Computed values

When bismuth magnesium titanate (P4mm, no. 99) is calculated with DFT (r2SCAN), the hole mass (in the ab plane) is 0.53 m_e and the hole mass (along c) is 3.9 m_e.
When Pd12Zn3In (P4/mmm, no. 123) is calculated with DFT (r2SCAN), the mean Bader charge (Pd) is -0.21 e, the mean Bader charge (Zn) is 0.57 e and the mean Bader charge (In) is 0.85 e.
Measurements on Li2NpO4 (phase not stated) find a formation enthalpy of -1828.2 kJ/mol (298.15 K). When Li2NpO4 (Pnma, no. 62) is calculated with DFT (r2SCAN), the energy above hull is 0.0 meV/atom, the cohesive energy is 5.48 eV/atom, the density is 6.54 g/cm³ and the formation energy with spin-orbit coupling is -2.815 eV/atom.
We ran r²SCAN+rVV10 on Na2CaIrCl8 (P2/m) and found that its electrons per atom (filled shells, Ir 5d) is 7.1, its band centre from the valence band top (filled shells, Ir 5d) is -3.16 eV, its electrons per atom (filled shells, Cl 3p) is 5.5 and its band centre from the valence band top (filled shells, Cl 3p) is -2.20 eV.
We ran DFT (r2SCAN) on Ca2Pd2Ag (C2/c) and found that its interband ε2 (0.5 eV) is 54, its interband ε2 (0.75 eV) is 36, its interband ε2 (1 eV) is 23, its interband ε2 (1.25 eV) is 21, its interband ε2 (1.5 eV) is 17 and its interband ε2 (2 eV) is 12.
We ran DFT (r2SCAN) on Mg2AuGe (P4/mmm, no. 123) and found that its elastic constant (C11) is 83.1 GPa, its elastic constant (C12) is 70.8 GPa, its elastic constant (C13) is 67.4 GPa, its elastic constant (C33) is 74.4 GPa, its elastic constant (C44) is 25.9 GPa and its elastic constant (C66) is 27.4 GPa.
When ZrCr3Ge2 (P63/mmc) is calculated with DFT (r2SCAN), the interband ε2 (3 eV) is 17 and the interband ε2 (5 eV) is 10.
When BaRh2GaP (I4mm) is calculated with DFT (r2SCAN), the unscreened plasma energy of free electrons is 3.01 eV, the least unscreened plasma energy over polarisations is 2.59 eV, the lowest plasmon is 11.17 eV, the sunlight absorbed by an opaque piece is 51 %, the daylight through a 10 nm film is 33 % and the width of hyperbolic range is 0.00 eV.
We ran r²SCAN+rVV10 on Mg8InBi6 (R-3, no. 148) and found that its colour CIELAB (L*) is 77, its colour CIELAB (a*) is -3, its colour CIELAB (b*) is -6 and its colour CIELAB (C*) is 7.
We ran r²SCAN+rVV10 on Ca6RhPt (Amm2, no. 38) and found that its field gradient Vzz (Rh) is 2.24 ×10²¹ V/m² and its field gradient's asymmetry (Rh) is 0.13.
When Ti5Al11 (P4mm, no. 99) is calculated with DFT (r2SCAN), the bulk modulus is 117 GPa.
We ran DFT (r2SCAN) on Ir2Ga (C2/m) and found that its elastic constant (C11) is 478 GPa, its elastic constant (C12) is 171 GPa, its elastic constant (C13) is 219 GPa, its elastic constant (C22) is 478 GPa, its elastic constant (C23) is 167 GPa and its elastic constant (C33) is 446 GPa.